compound & system & theory & remark & mean O-Al ICOHP (added O bonded to 3 Al, in an fcc hollow) [eV] & mean O-Al bond order ICOBI (added O bonded to 3 Al, in an fcc hollow) \\
\hline
initially unpassivated aluminum (111) surface with oxygen adsorbed to an areal density of 7.3 atoms/nm² & cell area 0.83 nm² & r2SCAN+rVV10 & from a provisional projection & -5.27 & 0.50 \\